Relaxed structures from a DFT study of a regular Si-O bond near the interface of SiO2 on Si0.75Ge0.25(001) strained to Si

They can include metastable forms and reference structures, such as a clean host or a free molecule. Learned potentials proposed many of the starting structures, and made any amorphous part.

A reaction's end (Ge20H9NO69Si113), relaxed in r2SCAN:
212
Lattice="10.8886 0 0 0 10.8886 0 0.5327 0.1803 30.2467" pbc="T T T"
O 2.837 8.194 0.144
O 8.346 2.705 0.236
Si 4.436 4.106 0.625
Si 1.685 7.094 0.587
Si 3.958 9.317 0.615
Si 1.3 1.276 0.703
Si 7.271 1.557 0.746
Si 7.472 7.372 0.744
Si 9.164 9.098 0.733
Si 9.465 3.769 0.827
Si 2.84 5.408 1.833
Si 5.6 8.198 1.928
Si 2.845 0.035 1.959
Si 5.704 2.758 2.044
Si 8.34 5.518 1.952
Si 0.116 8.195 1.952
Si 8.309 10.843 2.082
Si 0.062 2.598 2.173
Si 4.221 6.772 3.248
Si 4.23 1.399 3.315
Si 1.518 4.067 3.304
Si 1.485 9.549 3.33
Si 7.016 4.146 3.385
Si 9.715 6.801 3.362
Si 6.866 9.547 3.395
Si 9.624 1.271 3.512
Si 2.882 8.166 4.642
Si 2.887 2.755 4.698
Ge 0.152 5.405 4.746
Ge 5.547 5.441 4.731
Si 8.308 8.181 4.696
Si 8.322 2.751 4.771
Ge 0.136 10.813 4.83
Ge 5.519 10.904 4.777
Ge 1.527 1.392 6.138
Si 4.198 4.076 6.144
Ge 1.543 6.831 6.117
Ge 6.953 6.837 6.133
Si 4.162 9.496 6.129
Ge 6.936 1.406 6.165
Si 9.671 4.056 6.168
Si 9.616 9.473 6.178
Si 11.02 2.72 7.547
Si 5.55 2.752 7.538
Si 2.872 5.442 7.528
Si 8.307 5.425 7.51
Si 11.006 8.148 7.519
Si 5.548 8.188 7.517
Si 2.849 10.869 7.521
Si 8.296 10.881 7.534
Si 4.185 1.378 8.863
Si 9.638 1.366 8.906
Si 1.514 4.067 8.884
Si 6.948 4.08 8.888
Si 4.204 6.826 8.899
Si 9.651 6.789 8.872
Si 1.476 9.512 8.875
Si 6.917 9.532 8.885
Si 8.292 8.158 10.213
Si 2.878 2.735 10.262
Si 8.294 2.74 10.281
Ge 5.568 5.432 10.281
Ge 10.999 5.4 10.262
Si 2.844 8.195 10.262
Ge 5.523 10.906 10.261
Ge 10.992 10.855 10.287
Si 9.592 9.469 11.639
Ge 1.523 1.372 11.673
Ge 6.886 1.413 11.697
Si 4.21 4.065 11.688
Si 9.644 4.063 11.691
Ge 1.505 6.791 11.666
Ge 6.966 6.828 11.688
Si 4.153 9.566 11.668
Si 11.024 2.722 13.038
Si 10.929 8.1 13.006
Si 5.535 8.231 12.982
Si 8.221 10.821 12.982
Si 2.897 5.429 13.062
Si 8.322 5.426 13.088
Si 2.847 10.901 13.124
Si 5.525 2.777 13.156
Si 9.597 1.295 14.249
Si 1.407 9.437 14.314
Si 1.53 4.062 14.404
Si 4.245 6.889 14.366
Si 6.859 9.521 14.406
Si 6.959 4.135 14.499
Si 9.63 6.794 14.492
Si 4.164 1.416 14.553
Si 10.874 10.749 15.583
Si 8.35 2.647 15.699
Si 2.783 8.156 15.707
Ge 11.066 5.41 15.826
Ge 5.741 5.739 15.835
Si 8.233 8.203 15.781
Si 2.995 2.971 15.933
Ge 5.567 10.911 15.887
O 1.043 0.837 16.371
Si 10.053 3.605 16.978
Si 7.274 1.152 17.146
Si 4.175 4.602 17.068
Si 1.785 6.579 17.138
Si 3.964 9.599 17.093
Si 9.379 9.74 17.057
O 2.294 2.622 17.435
Si 0.786 2.001 17.469
Ge 6.915 7.171 17.494
O 8.349 10.897 17.636
O 3.005 5.61 17.652
H 3.039 10.555 17.771
O 4.978 3.961 18.328
H 9.619 3.958 18.34
O 6.749 1.983 18.45
O 9.982 8.941 18.35
O 1.096 7.229 18.467
Si 5.362 8.585 18.632
O 11.203 1.262 18.833
Si 6.274 3.389 19.096
O 7.508 4.447 19.114
O 9.571 6.369 19.099
Si 10.573 7.655 19.16
Si 7.998 5.99 19.346
O 5.95 9.893 19.457
H 1.983 10.015 19.618
O 4.81 7.566 19.814
H 2.367 8.563 20.311
Si 10.828 1.52 20.398
N 2.054 9.508 20.496
O 5.778 3.126 20.596
O 9.23 1.435 20.701
O 10.868 8.14 20.651
O 0.562 2.958 20.764
O 7.784 6.282 20.94
O 4.641 0.787 21.043
Si 5.714 10.46 20.965
H 2.745 9.999 21.058
O 3.181 2.94 21.247
O 0.61 0.341 21.25
Si 4.698 7.7 21.433
Si 4.662 2.36 21.472
O 1.706 5.138 21.549
Si 11.146 9.594 21.453
O 7.096 10.979 21.558
Si 1.733 3.513 21.723
O 9.488 9.856 21.668
Si 8.672 0.34 21.791
O 3.167 7.362 21.822
O 5.063 9.234 21.821
O 5.622 6.678 22.245
Si 7.114 6.081 22.406
Si 2.398 6.159 22.586
O 7.04 4.523 22.858
O 0.838 9.233 22.932
O 5.171 2.569 22.996
O 1.354 3.035 23.216
O 8.804 0.958 23.278
O 3.499 5.266 23.362
O 7.846 6.936 23.564
O 1.379 6.772 23.663
Si 6.221 3.495 23.82
H 1.887 3.307 23.971
Si 0.711 8.176 24.127
O 10.081 7.859 24.517
Si 8.118 1.189 24.707
O 7.202 2.525 24.651
O 5.387 4.383 24.89
Si 3.952 5.115 24.896
Si 8.669 7.242 24.924
O 7.214 10.778 25.119
O 1.452 8.756 25.429
O 2.787 4.18 25.536
O 4.054 6.566 25.581
O 8.833 5.836 25.729
O 9.317 1.438 25.764
O 7.958 8.342 25.89
O 5.447 8.827 25.942
Si 6.9 9.546 26.132
H 2.912 10.678 26.179
O 0.775 2.679 26.367
Si 4.547 7.671 26.659
Si 2.187 9.496 26.657
Si 2.047 3.56 26.832
Si 10.17 2.242 26.865
O 9.389 3.627 27.213
Si 9.003 5.207 27.21
O 3.252 8.418 27.282
O 3.12 2.617 27.585
O 5.284 4.167 27.642
O 6.942 10.187 27.629
O 1.627 4.788 27.785
O 5.4 6.852 27.779
O 1.093 9.971 27.757
O 5.39 1.458 27.955
O 7.607 5.378 27.999
O 10.188 6.046 27.96
O 10.367 1.211 28.108
Si 4.579 2.826 28.243
Si 6.032 5.456 28.314
Si 6.173 0.239 28.699
Si 0.601 5.533 28.784
Si 11.037 10.781 28.789
O 9.929 9.761 29.404
O 1.415 6.732 29.499
O 5.12 10.205 29.52
H 7.721 7.32 29.556
O 7.241 0.94 29.684
O 4.442 3.117 29.832
O 10.956 4.451 29.852
O 5.805 5.355 29.925
H 2.358 2.417 29.977
O 0.987 0.343 30.093

A reaction's end (Ge20H9NO69Si113), relaxed in r2SCAN:
212
Lattice="10.8886 0 0 0 10.8886 0 0.5327 0.1803 30.2467" pbc="T T T"
O 2.823 8.223 0.139
O 8.335 2.735 0.238
Si 4.41 4.142 0.625
Si 1.663 7.129 0.583
Si 3.943 9.345 0.618
Si 1.289 1.308 0.696
Si 9.153 9.128 0.739
Si 7.258 1.591 0.75
Si 9.448 3.807 0.828
Si 7.464 7.404 0.75
Si 2.821 5.443 1.833
Si 5.592 8.232 1.929
Si 2.835 0.067 1.957
Si 5.692 2.797 2.04
Si 8.332 5.552 1.96
Si 0.108 8.231 1.957
Si 8.303 10.877 2.082
Si 0.059 2.638 2.165
Si 4.218 6.802 3.244
Si 4.227 1.431 3.312
Si 1.515 4.1 3.308
Si 1.484 9.581 3.332
Si 7.012 4.176 3.386
Si 9.715 6.833 3.366
Si 6.866 9.578 3.395
Si 9.628 1.304 3.505
Si 2.889 8.2 4.639
Si 2.892 2.79 4.698
Ge 5.549 5.476 4.731
Si 8.313 8.216 4.698
Ge 5.526 0.052 4.776
Si 8.328 2.784 4.767
Ge 0.158 5.442 4.751
Ge 0.141 10.85 4.829
Ge 1.539 1.424 6.138
Si 4.21 4.107 6.145
Ge 1.558 6.865 6.119
Ge 6.963 6.867 6.132
Si 4.175 9.527 6.125
Ge 6.951 1.437 6.165
Si 9.682 4.087 6.166
Si 9.629 9.505 6.18
Si 0.148 2.756 7.545
Si 5.57 2.787 7.538
Si 2.892 5.477 7.531
Si 8.325 5.459 7.507
Si 0.14 8.186 7.521
Si 5.565 8.223 7.515
Si 2.867 10.901 7.516
Si 8.316 10.915 7.536
Si 4.21 1.405 8.856
Si 9.663 1.401 8.908
Si 1.538 4.097 8.883
Si 6.974 4.113 8.888
Si 9.681 6.815 8.865
Si 4.228 6.863 8.9
Si 1.501 9.551 8.879
Si 6.941 9.561 8.883
Si 8.332 8.191 10.201
Si 2.908 2.762 10.255
Si 8.325 2.777 10.283
Ge 11.029 5.428 10.263
Ge 5.601 5.472 10.278
Si 2.872 8.234 10.266
Ge 5.551 10.938 10.257
Ge 11.029 10.905 10.293
Si 9.632 9.505 11.627
Ge 1.565 1.416 11.694
Ge 6.918 1.443 11.692
Si 4.247 4.09 11.67
Si 9.687 4.085 11.701
Ge 1.535 6.823 11.663
Ge 7.021 6.858 11.678
Si 4.188 9.603 11.673
Si 2.941 5.454 13.039
Si 10.965 8.143 13.001
Si 5.597 8.268 12.96
Si 8.265 10.856 12.966
Si 5.562 2.813 13.148
Si 11.07 2.763 13.076
Si 8.372 5.454 13.089
Si 2.891 10.939 13.143
Si 9.649 1.294 14.26
Si 4.325 6.891 14.31
Si 1.472 9.441 14.318
Si 1.578 4.141 14.434
Si 6.912 9.562 14.392
Si 7.017 4.143 14.49
Si 9.669 6.84 14.49
Si 4.209 1.476 14.569
Si 2.865 8.109 15.645
Si 10.927 10.736 15.604
Si 8.411 2.662 15.705
Ge 5.801 5.75 15.802
Si 8.264 8.238 15.78
Ge 11.148 5.541 15.863
Ge 5.65 10.97 15.869
Si 3.034 3.037 15.963
O 1.082 0.902 16.315
Si 10.107 3.682 16.946
Si 4.032 9.625 16.978
Si 4.246 4.658 17.081
Si 9.44 9.706 17.111
Si 7.364 1.161 17.171
Si 1.872 6.682 17.318
Si 0.808 2.04 17.435
O 2.313 2.669 17.455
Ge 6.926 7.191 17.48
H 3.082 10.565 17.649
O 3.153 5.723 17.707
O 8.42 10.889 17.675
H 1.562 9.092 18.029
O 5.055 3.973 18.317
H 9.676 4.035 18.321
N 1.533 8.163 18.432
O 9.978 8.815 18.375
O 6.849 2.006 18.472
Si 5.336 8.595 18.578
O 11.191 1.242 18.755
O 0.894 6.127 18.863
H 0.47 5.265 18.958
Si 6.341 3.408 19.105
O 7.553 4.488 19.161
Si 10.756 7.568 19.183
H 2.225 8.131 19.182
O 9.492 6.478 19.257
Si 7.947 6.064 19.389
O 5.936 9.866 19.452
O 4.672 7.595 19.726
Si 10.901 1.221 20.341
O 5.834 3.125 20.599
O 9.312 1.17 20.708
O 11.03 8.067 20.717
O 0.659 2.575 20.917
Si 5.616 10.426 20.943
O 0.668 10.729 20.908
O 4.626 0.811 20.985
O 7.629 6.37 20.965
O 3.242 2.997 21.219
Si 4.506 7.698 21.345
Si 4.698 2.362 21.447
Si 10.899 9.41 21.602
O 7.008 10.903 21.587
O 1.538 4.95 21.653
O 2.974 7.268 21.663
Si 8.572 0.25 21.834
Si 1.769 3.333 21.806
O 4.874 9.227 21.759
O 9.32 9.703 21.845
O 5.44 6.706 22.198
Si 6.939 6.143 22.41
Si 2.286 6.084 22.537
O 6.931 4.581 22.856
O 5.181 2.534 22.985
O 0.754 9.198 23.017
O 8.737 0.968 23.266
O 1.546 2.793 23.308
O 3.444 5.278 23.33
O 1.311 6.719 23.648
O 7.625 6.991 23.609
Si 6.172 3.513 23.819
H 1.974 3.228 24.053
Si 0.62 8.081 24.174
O 9.968 7.755 24.434
Si 8.082 1.228 24.713
O 7.194 2.582 24.651
O 5.302 4.366 24.887
Si 3.894 5.146 24.868
Si 8.539 7.238 24.922
O 7.177 10.824 25.134
O 2.715 4.242 25.528
O 4.036 6.602 25.541
O 1.294 8.609 25.526
O 9.308 1.47 25.739
O 8.702 5.835 25.733
O 7.939 8.389 25.902
O 5.421 8.863 25.939
H 2.784 10.598 26.015
Si 6.87 9.585 26.143
O 0.743 2.724 26.39
Si 4.525 7.693 26.637
Si 2.11 9.454 26.639
Si 2.021 3.602 26.841
Si 10.138 2.267 26.866
O 9.337 3.641 27.209
Si 8.958 5.222 27.211
O 3.224 8.429 27.263
O 3.114 2.657 27.559
O 5.285 4.194 27.64
O 6.92 10.218 27.639
O 5.385 6.872 27.749
O 1.628 4.824 27.811
O 1.085 10.005 27.765
O 10.178 6.063 27.902
O 5.37 1.486 27.957
O 10.33 1.223 28.097
O 7.595 5.407 28.053
Si 4.566 2.86 28.238
Si 6.012 5.488 28.32
Si 6.153 0.273 28.709
Si 0.574 5.576 28.773
Si 11.015 10.806 28.791
O 9.916 9.778 29.404
O 1.373 6.782 29.496
O 5.102 10.236 29.524
H 7.718 7.351 29.561
O 7.224 0.975 29.687
O 4.421 3.154 29.826
O 10.911 4.5 29.836
O 5.758 5.407 29.926
H 2.348 2.434 29.956
O 0.958 0.382 30.093

A reaction's end (Ge20H9NO69Si113), relaxed in r2SCAN:
212
Lattice="10.8886 0 0 0 10.8886 0 0.5327 0.1803 30.2467" pbc="T T T"
O 2.806 8.204 0.135
O 8.321 2.713 0.245
Si 1.651 7.105 0.58
Si 3.928 9.328 0.609
Si 1.278 1.306 0.725
Si 4.421 4.1 0.668
Si 7.453 7.385 0.746
Si 9.145 9.106 0.739
Si 7.253 1.566 0.77
Si 9.436 3.787 0.826
Si 2.812 5.42 1.832
Si 5.577 8.214 1.921
Si 2.826 0.049 1.959
Si 8.317 5.533 1.956
Si 0.096 8.206 1.958
Si 5.692 2.761 2.078
Si 8.299 10.852 2.091
Si 0.043 2.632 2.18
Si 4.202 6.786 3.239
Si 4.209 1.403 3.327
Si 1.499 4.089 3.313
Si 1.468 9.563 3.329
Si 7.004 4.162 3.397
Si 9.695 6.813 3.365
Si 6.847 9.558 3.393
Si 9.613 1.288 3.512
Si 2.869 8.181 4.634
Si 2.869 2.77 4.7
Ge 5.528 5.459 4.729
Si 8.29 8.195 4.696
Si 8.311 2.765 4.772
Ge 0.135 5.423 4.751
Ge 0.123 10.83 4.83
Ge 5.505 10.912 4.781
Ge 1.513 1.407 6.14
Si 4.183 4.092 6.141
Ge 1.533 6.849 6.109
Ge 6.936 6.851 6.131
Si 4.147 9.505 6.125
Ge 6.924 1.42 6.159
Si 9.659 4.069 6.168
Si 9.602 9.487 6.175
Si 11.006 2.736 7.546
Si 5.54 2.767 7.529
Si 8.294 5.439 7.503
Si 2.858 5.461 7.522
Si 5.533 8.203 7.513
Si 11 8.163 7.51
Si 2.837 10.881 7.514
Si 8.283 10.898 7.529
Si 4.178 1.39 8.848
Si 9.624 1.381 8.902
Si 1.501 4.088 8.874
Si 6.938 4.093 8.879
Si 4.19 6.843 8.894
Si 9.648 6.798 8.855
Si 1.466 9.526 8.868
Si 6.904 9.548 8.874
Si 2.869 2.751 10.236
Si 8.295 8.175 10.182
Si 8.282 2.756 10.277
Ge 5.559 5.448 10.265
Ge 10.984 5.41 10.259
Si 2.835 8.214 10.26
Ge 5.514 10.924 10.253
Ge 10.981 10.868 10.274
Ge 1.516 1.392 11.642
Ge 6.981 6.84 11.646
Si 9.575 9.487 11.623
Ge 6.878 1.427 11.694
Si 4.202 4.072 11.66
Si 9.634 4.068 11.696
Ge 1.484 6.813 11.654
Si 4.149 9.586 11.666
Si 5.581 8.255 12.938
Si 11.011 2.703 13.03
Si 2.885 5.434 13.019
Si 10.904 8.125 12.994
Si 8.214 10.835 12.978
Si 5.511 2.793 13.142
Si 8.307 5.446 13.076
Si 2.833 10.94 13.107
Si 9.604 1.266 14.271
Si 4.292 6.881 14.261
Si 1.379 9.484 14.279
Si 1.524 4.057 14.36
Si 6.872 9.534 14.414
Si 6.949 4.141 14.485
Si 9.599 6.824 14.483
Si 4.158 1.441 14.552
Si 2.863 8.206 15.52
Si 8.342 2.647 15.681
Ge 11.061 5.42 15.747
Si 10.859 10.72 15.663
Ge 5.715 5.746 15.8
Si 8.242 8.24 15.827
Si 2.98 3.006 15.924
Ge 5.558 10.921 15.88
O 1.02 0.874 16.378
Si 10.039 3.639 16.943
Si 1.802 6.705 16.898
Si 3.899 9.629 17.036
Si 7.264 1.163 17.143
Si 4.122 4.667 17.052
Si 9.386 9.719 17.213
O 2.27 2.676 17.43
Ge 6.817 7.212 17.45
Si 0.77 2.042 17.467
O 2.944 5.711 17.588
H 2.925 10.557 17.669
O 8.334 10.924 17.679
O 1.022 7.63 17.982
O 4.898 4.039 18.346
H 9.594 4.033 18.296
O 6.691 2.042 18.398
O 9.887 8.945 18.549
Si 5.231 8.575 18.585
O 11.205 1.355 18.856
H 0.634 5.101 18.948
O 9.425 6.475 18.976
Si 6.218 3.44 19.063
O 7.447 4.502 19.08
Si 10.701 7.535 19.106
Si 7.895 6.067 19.295
O 5.85 9.836 19.459
N 0.766 5.82 19.654
O 4.639 7.527 19.724
H 1.767 5.938 19.779
Si 10.891 1.226 20.427
H 0.405 5.439 20.521
O 5.779 3.14 20.577
O 11.114 8.096 20.596
O 9.292 1.118 20.737
O 7.749 6.324 20.917
Si 5.584 10.369 20.97
O 0.688 10.746 20.965
O 4.65 0.791 21.055
O 0.613 2.549 21.127
O 3.228 2.955 21.296
Si 4.502 7.627 21.341
Si 4.71 2.35 21.483
Si 10.938 9.371 21.555
O 7.01 10.775 21.599
O 3.011 7.086 21.708
Si 8.576 0.14 21.833
O 4.805 9.171 21.76
O 9.35 9.61 21.812
Si 1.795 3.19 22.015
O 1.533 4.812 22.058
O 5.536 6.693 22.145
Si 7.032 6.132 22.363
Si 2.397 6.002 22.748
O 7 4.579 22.847
O 5.241 2.55 23.001
O 0.789 9.092 22.962
O 8.77 0.823 23.279
O 3.625 5.234 23.444
O 1.713 2.508 23.469
O 7.736 6.987 23.553
Si 6.269 3.502 23.821
O 1.503 6.735 23.86
H 2.147 2.947 24.21
Si 0.697 8.093 24.219
O 10.063 7.688 24.495
O 7.31 2.551 24.598
Si 8.133 1.165 24.711
Si 8.594 7.217 24.91
O 5.453 4.309 24.968
Si 4.032 5.062 24.988
O 7.174 10.814 25.17
O 1.324 8.78 25.521
O 2.834 4.143 25.594
O 9.365 1.406 25.732
O 8.686 5.81 25.727
O 4.123 6.515 25.664
O 7.977 8.38 25.869
O 5.452 8.82 25.993
Si 6.897 9.557 26.163
H 2.908 10.643 26.163
O 0.774 2.696 26.404
Si 4.561 7.663 26.717
Si 2.169 9.495 26.696
Si 10.164 2.233 26.862
Si 2.052 3.558 26.886
O 9.344 3.604 27.175
Si 8.954 5.183 27.198
O 3.231 8.393 27.283
O 3.104 2.603 27.649
O 5.238 4.196 27.691
O 6.949 10.187 27.664
O 1.637 4.805 27.812
O 1.137 10.012 27.831
O 10.175 6.025 27.887
O 5.413 6.878 27.863
O 5.401 1.476 27.962
O 10.342 1.208 28.11
O 7.594 5.347 28.051
Si 4.573 2.827 28.284
Si 6.023 5.46 28.373
Si 6.161 0.247 28.716
Si 0.567 5.547 28.77
Si 11.021 10.799 28.822
O 9.918 9.758 29.406
O 1.355 6.757 29.497
O 5.085 10.216 29.51
H 7.712 7.329 29.556
O 7.217 0.939 29.715
O 10.899 4.469 29.828
O 4.451 3.097 29.876
H 2.335 2.428 29.979
O 5.804 5.348 29.98
O 0.919 0.386 30.145

A reaction's end (Ge20H9NO69Si113), relaxed in r2SCAN:
212
Lattice="10.8886 0 0 0 10.8886 0 0.5327 0.1803 30.2467" pbc="T T T"
O 2.82 8.207 0.146
O 8.329 2.719 0.245
Si 4.402 4.126 0.631
Si 1.662 7.113 0.596
Si 3.939 9.329 0.629
Si 1.281 1.288 0.701
Si 7.252 1.573 0.756
Si 9.44 3.788 0.843
Si 7.458 7.384 0.762
Si 9.146 9.107 0.751
Si 2.82 5.428 1.844
Si 5.588 8.216 1.939
Si 2.829 0.051 1.964
Si 5.685 2.779 2.044
Si 8.326 5.533 1.972
Si 0.104 8.213 1.967
Si 8.298 10.86 2.089
Si 0.057 2.62 2.173
Si 4.223 1.413 3.319
Si 1.512 4.082 3.315
Si 4.215 6.786 3.254
Si 1.48 9.564 3.341
Si 7.005 4.156 3.394
Si 9.712 6.814 3.375
Si 6.863 9.561 3.404
Si 9.625 1.286 3.512
Si 2.886 8.184 4.648
Si 2.89 2.773 4.706
Ge 5.546 5.458 4.739
Si 8.312 8.199 4.707
Ge 5.523 0.036 4.783
Si 8.325 2.766 4.773
Ge 0.157 5.425 4.759
Ge 0.138 10.834 4.837
Ge 1.537 1.407 6.145
Ge 1.557 6.848 6.127
Ge 6.962 6.849 6.139
Si 4.174 9.511 6.133
Ge 6.95 1.419 6.173
Si 4.208 4.089 6.152
Si 9.68 4.07 6.172
Si 9.629 9.487 6.186
Si 5.57 2.771 7.544
Si 8.325 5.442 7.514
Si 2.893 5.461 7.537
Si 0.141 8.17 7.529
Si 5.566 8.207 7.521
Si 2.868 10.886 7.523
Si 8.318 10.897 7.543
Si 0.148 2.74 7.552
Si 4.21 1.39 8.864
Si 9.665 1.383 8.913
Si 1.539 4.082 8.888
Si 6.975 4.095 8.894
Si 4.23 6.845 8.906
Si 9.679 6.801 8.872
Si 1.505 9.534 8.886
Si 6.944 9.543 8.888
Si 8.332 8.175 10.212
Si 2.911 2.752 10.262
Si 8.325 2.756 10.288
Ge 11.03 5.416 10.265
Ge 5.607 5.456 10.285
Si 2.876 8.216 10.271
Ge 5.555 10.921 10.259
Ge 11.036 10.89 10.299
Si 9.636 9.494 11.63
Ge 1.573 1.403 11.7
Ge 6.918 1.423 11.7
Si 4.251 4.079 11.679
Si 9.689 4.068 11.697
Ge 1.535 6.809 11.667
Ge 7.024 6.836 11.693
Si 4.2 9.582 11.675
Si 2.938 5.44 13.044
Si 10.965 8.13 13.003
Si 5.602 8.248 12.977
Si 8.267 10.836 12.975
Si 11.073 2.756 13.072
Si 8.384 5.431 13.096
Si 2.913 10.927 13.138
Si 5.564 2.795 13.155
Si 9.643 1.298 14.254
Si 4.302 6.889 14.325
Si 1.482 9.441 14.301
Si 1.574 4.129 14.435
Si 6.924 9.538 14.41
Si 7.026 4.118 14.497
Si 9.702 6.798 14.494
Si 4.234 1.443 14.583
Si 10.944 10.747 15.566
Si 8.424 2.651 15.734
Si 2.883 8.17 15.662
Ge 5.78 5.723 15.788
Si 8.281 8.184 15.779
Si 3.023 3.001 15.945
Ge 0.353 5.591 15.885
Ge 5.67 10.934 15.9
O 1.056 0.916 16.318
Si 10.127 3.73 16.912
Si 9.495 9.669 17.045
Si 4.248 4.596 17.062
Si 4.013 9.661 17.053
Si 7.407 1.103 17.188
Si 0.79 2.065 17.427
Si 2.043 6.805 17.438
O 2.308 2.66 17.452
Ge 6.878 7.176 17.461
O 3.192 5.657 17.747
H 3.122 10.676 17.671
O 8.475 10.819 17.682
O 5.061 3.842 18.259
H 9.681 4.087 18.287
O 10.19 8.754 18.258
O 2.301 8.174 18.429
O 6.886 1.91 18.521
Si 5.346 8.608 18.607
H 0.35 5.431 18.666
O 11.144 1.287 18.752
N 0.855 6.298 18.852
Si 6.325 3.315 19.096
O 7.515 4.42 19.158
Si 10.51 7.545 19.272
Si 7.767 6.01 19.397
O 9.317 6.486 19.386
H 2.401 8.045 19.38
O 5.974 9.869 19.486
H 1.415 6.098 19.687
O 4.795 7.577 19.802
Si 10.859 1.308 20.331
O 5.792 3.105 20.597
O 9.275 1.248 20.723
O 11.038 8.178 20.662
O 0.606 2.681 20.878
O 0.643 10.843 20.949
O 4.572 0.81 20.967
O 7.433 6.31 20.966
Si 5.605 10.457 20.95
O 3.197 3.01 21.231
Si 4.649 2.355 21.443
Si 4.539 7.733 21.398
O 1.561 5.04 21.575
O 2.981 7.308 21.647
Si 10.879 9.508 21.593
O 6.973 10.985 21.612
Si 8.543 0.309 21.835
Si 1.726 3.405 21.776
O 4.878 9.267 21.794
O 9.287 9.752 21.791
O 5.392 6.766 22.361
Si 2.29 6.133 22.536
Si 6.871 6.124 22.465
O 6.855 4.562 22.898
O 5.122 2.509 22.987
O 0.717 9.242 23.001
O 8.738 0.972 23.289
O 1.431 2.929 23.283
O 3.4 5.285 23.339
O 1.288 6.768 23.616
O 7.672 6.953 23.602
Si 6.105 3.474 23.842
H 1.885 3.321 24.038
Si 0.608 8.128 24.167
O 9.965 7.797 24.461
Si 8.054 1.21 24.729
O 7.136 2.543 24.662
O 5.229 4.319 24.909
Si 3.844 5.134 24.883
Si 8.549 7.227 24.935
O 7.165 10.79 25.129
O 2.646 4.242 25.521
O 1.319 8.661 25.493
O 4.004 6.585 25.557
O 8.737 5.825 25.737
O 9.266 1.465 25.767
O 7.909 8.356 25.912
O 5.397 8.844 25.946
Si 6.848 9.561 26.149
H 2.809 10.621 26.072
O 0.719 2.694 26.408
Si 4.501 7.678 26.651
Si 2.111 9.47 26.652
Si 1.994 3.583 26.848
Si 10.111 2.253 26.892
O 9.325 3.635 27.233
Si 8.958 5.219 27.226
O 3.2 8.418 27.273
O 3.113 2.651 27.54
O 5.285 4.18 27.645
O 6.903 10.204 27.639
O 1.611 4.8 27.825
O 5.359 6.858 27.761
O 1.06 9.999 27.762
O 10.173 6.057 27.924
O 5.358 1.473 27.965
O 7.583 5.418 28.04
O 10.301 1.206 28.118
Si 4.557 2.849 28.239
Si 6.002 5.478 28.328
Si 6.143 0.259 28.716
Si 0.567 5.561 28.794
Si 10.995 10.789 28.805
O 9.903 9.752 29.412
O 1.376 6.764 29.506
O 5.095 10.22 29.53
H 7.714 7.334 29.572
O 7.219 0.96 29.688
O 4.4 3.149 29.825
H 2.336 2.405 29.949
O 10.903 4.485 29.852
O 5.759 5.388 29.932
O 0.945 0.36 30.102
